Calculated properties

crystal	symmetry	system	theory	remark	result
ordered Hf₀.₅Zr₀.₅O₂	Pc	substitutional Ti on the Hf site adjacent to substitutional Al on the Hf site (Ti_Hf–Al_Hf), an ordered alloy, in its lowest form at each charge	HSE	the supercell may bias an open shell's anisotropy; not checked against measurements	formation enthalpy change ΔHf of the defect (q = -2, EF = E_VBM) at -1.5% hydrostatic volumetric strain -18 meV; formation enthalpy change ΔHf of the defect (q = -2, EF = E_VBM) at +1.5% hydrostatic volumetric strain 2 meV; change in defect formation energy at -2% biaxial strain in the (001) plane for charge state -2, with the Fermi level at the VBM -108 meV; change in defect formation energy at +2% biaxial strain in the (001) plane for charge state -2, with the Fermi level at the VBM -118 meV; change in defect formation energy at -1% strain under uniaxial stress along [100], charge state -2, Fermi level at the VBM 2 meV; change in defect formation energy at +1% strain under uniaxial stress along [100], charge state -2, Fermi level at the VBM -27 meV
monoclinic hafnium oxide	-	substitutional Sc on the Hf site adjacent to substitutional C on the O site (Sc_Hf–C_O), in its lowest form at each charge	HSE	the supercell may bias an open shell's anisotropy; not checked against measurements	formation enthalpy change ΔHf of the defect (q = +2, EF = E_VBM) at -1.5% hydrostatic volumetric strain -51 meV; formation enthalpy change ΔHf of the defect (q = +2, EF = E_VBM) at +1.5% hydrostatic volumetric strain 15 meV; change in defect formation energy at -2% biaxial strain in the (001) plane for charge state +2, with the Fermi level at the VBM -32 meV; change in defect formation energy at +2% biaxial strain in the (001) plane for charge state +2, with the Fermi level at the VBM -160 meV; change in defect formation energy at -1% strain under uniaxial stress along [100], charge state +2, Fermi level at the VBM -27 meV; change in defect formation energy at +1% strain under uniaxial stress along [100], charge state +2, Fermi level at the VBM 17 meV
m-zirconia	-	substitutional Y on the Zr site adjacent to substitutional Ta on the Zr site (Y_Zr–Ta_Zr), in its lowest form at each charge	HSE	the supercell may bias an open shell's anisotropy; not checked against measurements	formation enthalpy change ΔHf of the defect (q = -1, EF = E_VBM) at -1.5% hydrostatic volumetric strain 80 meV; formation enthalpy change ΔHf of the defect (q = -1, EF = E_VBM) at +1.5% hydrostatic volumetric strain -65 meV; change in defect formation energy at -2% biaxial strain in the (001) plane for charge state -1, with the Fermi level at the VBM 222 meV; change in defect formation energy at +2% biaxial strain in the (001) plane for charge state -1, with the Fermi level at the VBM -186 meV; change in defect formation energy at -1% strain under uniaxial stress along [100], charge state -1, Fermi level at the VBM 60 meV; change in defect formation energy at +1% strain under uniaxial stress along [100], charge state -1, Fermi level at the VBM -61 meV